Within ωB97M-V//ωB97X-D3(BJ), the gas-phase fragmentation of precursor ion Ta(OH)$_{4}$⁺ to product ion Ta(OH)$_{3}$⁺ and neutral OH (remark: not checked against measurements) is found to have a fragmentation energy at 0 K of 5.52 eV.
Within optB88-vdW//r2SCAN+rVV10, the reaction RuO4 → RuO3* + O* at a full inhibitor layer of pivalic acid (bound by tBuCOOH → C5H9O2* + ½ H2; 3.4 per nm²) on clean Cu(111) surface (1.48 nm² cell) (remark: not checked against measurements; the inhibitors move aside, over an unknown barrier) is found to have a reaction energy before product desorption, relative to the separated reactants of -1.93 eV.
An Ag-on-Si substitution (Ag$_{\mathrm{Si}}$) in α-quartz silicon dioxide (space group P3$_{2}$21) (charge -2, spin 1/2, about C2 symmetry, nucleus: O with 1 Si at 1.56 Å and 1 Ag at 1.99 Å, 1.99 Å from the atom with the most spin, mean of 2 alike) was studied in r2SCAN on HSE06 geometries, where its local spin population from Voronoi analysis equals 0.115 electrons.
Butanethiol adsorbed on Si(100)-(2×1), with one OH and one H on each dimer, and every OH on the same side of the row (1.18 nm² cell, gas at 10 Pa) was studied in transition-state theory on rev-vdW-DF2//r2SCAN+rVV10 (remark: not checked against measurements), where its log10(θ) at adsorption-desorption equilibrium for the intact molecule, 250 °C, reactions ignored equals -8.3.
gaseous Si(OH)(OSiH3)2(NHC6H5) was studied in ωB97X-D3(BJ), where its dipole moment equals 0.91 D.
Within CCSD(T)//ωB97X-D3(BJ), the gas-phase dissociative ionization e⁻ + BH2(SMe) → BH2⁺ + SMe + 2 e⁻ (remark: not checked against measurements) is found to have a thermochemical reaction threshold ΔE(0 K) of 12.97 eV.
An In atom (bonded to 5 O and 1 H; to 5 O without the defect; 2.23 Å from the defect) at interstitial H (charge -1; as H on metal; nearest metals In at 1.8 Å, In at 2.2 Å, In at 2.8 Å, In at 3.4 Å and In at 3.5 Å) in amorphous In2O3 was studied in HSE06 on r2SCAN geometries (remark: such values missed their lab check, which had only other elements; a learned potential made the glass; usually not the lowest form at this charge; the sign means little, as η is near 1), where its quadrupole coupling constant C_Q of ¹¹⁵In equals -173 MHz.
gaseous ZnCp (name: (cyclopentadienyl)zinc) was studied in ωB97M-V//ωB97X-D3(BJ), where its weight of Zn-centered 4s orbitals in the vertical-ionization hole orbital equals 84 %, its weight of C-centered 2p orbitals in the vertical-ionization hole orbital equals 8 %, its contribution from outside the free atoms' occupied shells to the orbital emptied by vertical ionisation equals 7 % and its r.m.s. radius of the orbital that loses an electron on vertical ionisation equals 1.8 angstrom.
Within DD-RSH-CAM, a Hf-on-Be substitution (Hf$_{\mathrm{Be}}$) in bromellite (beryllia) (remark: spin-orbit coupling matters here, and is left out; less sure for a partly filled d or f shell; the host's gap may be too wide) is found to have an ε(+/2+) − E$_{v}$ of 7.04 eV, an E$_{c}$ − ε(+/2+) of 4.63 eV, an ε(0/+) − E$_{v}$ of 8.24 eV, an E$_{c}$ − ε(0/+) of 3.43 eV, an ε(-/0) − E$_{v}$ of 9.29 eV and an E$_{c}$ − ε(-/0) of 2.38 eV.
Si on Mo's site in amorphous MoN (mean over sites) was studied in RPBE on r2SCAN geometries (remark: not checked against measurements; a learned potential made the glass; some hops don't start from their lowest state; only 1 site gave a value; sites were chosen for an easy hop of the host's atom), where its binding energy of the solute–V_Mo pair at neighbouring sites (positive = bound) equals 0.57 eV and its E$_{a}$(vacancy hop) − E$_{a}$(Mo self-hop), from barrier difference minus vacancy binding equals -1.32 eV.
the gas-phase dissociative ionization e⁻ + Si(OH)2(OMe)2 → Si(OH)2(OMe) + OCH3⁺ (rearranged) + 2 e⁻ was studied in B2GP-PLYP-D3(BJ)//ωB97X-D3(BJ) (remark: not checked against measurements), where its thermochemical reaction threshold ΔE(0 K) equals 12.47 eV.
the exchange reaction SiHCl$_{3}$(g) + SiH$_{3}$N(CH$_{3}$)$_{2}$(g) → SiHCl$_{2}$N(CH$_{3}$)$_{2}$(g) + SiH$_{3}$Cl(g) was studied in ωB97M-V//ωB97X-D3(BJ), where its Eckart tunneling correction factor for the highest transition state at 100 °C equals 1, its Eckart tunneling correction factor for the highest transition state at 200 °C equals 1, its Eckart tunneling correction factor for the highest transition state at 300 °C equals 1 and its Eckart tunneling correction factor for the highest transition state at 400 °C equals 1.
Ta on Rh's site in Rh (space group Fm-3m) was studied in RPBE (remark: the same calculation in PBEsol missed its lab check), where its isotropic elastic dipole (positive for lattice expansion) equals 5.4 eV.
Within DFT (PBEsol), polar Pca2₁ HfO$_{2}$ containing B on 12.5% of cation sites together with compensating O-site vacancies on 3.12% of O sites (stress-free, one quasi-random Hf28B4O62 cell) is found to have an average low-frequency dielectric constant at constant strain of 21.0, a static k value along the long a-axis at fixed strain of 18.2, a static dielectric constant along b at fixed strain of 21.5 and an ε$_{c}$ at fixed strain (static, polar axis) of 23.2.
Within r2SCAN with semicore states, an In atom (bonded to 5 O at 2.06 to 2.25 Å) in amorphous In-Ga-Zn oxide (In:Ga:Zn = 4:2:3) (defect-free, quenched sample 6) (remark: such values missed their lab check, which had only other elements; a learned potential made the glass) is found to have a quadrupole coupling constant C_Q of ¹¹⁵In of 164 MHz.
A Ga atom (bonded to 4 O; 3.80 Å from the defect) at an O vacancy holding one H (charge -1; as H on metal; the missing O was bonded to 1 In, 2 Ga and 1 Zn; nearest metals Zn at 1.5 Å, Ga at 1.8 Å, Ga at 2.1 Å, Zn at 2.6 Å and In at 3.6 Å) in amorphous indium gallium zinc oxide with an atomic ratio of In:Ga:Zn = 2:3:1 was studied in HSE06 on r2SCAN geometries (remark: such values missed their lab check; a learned potential made the glass; metals trap two of the electrons, and in HSE06 such forms are almost never as stable as charge +1), where its NQCC C_Q for Ga-71 equals 17.7 MHz.